{"formula": "amorphous InGaZnO4 of low density (4.75 g/cm³)", "case": "O atom (bonded to 2 In and 2 Zn; 2.76 Å from the defect) at an O vacancy (charge 0; the missing O was bonded to 3 In; nearest metals In at 1.7 Å, In at 1.9 Å, In at 2.0 Å, Zn at 3.1 Å and Zn at 3.4 Å)", "xc": "HSE06 on r2SCAN geometries", "remark": "such values missed their lab check; a learned potential made the glass", "oxygen-17 quadrupolar coupling C_Q [MHz]": -2.00}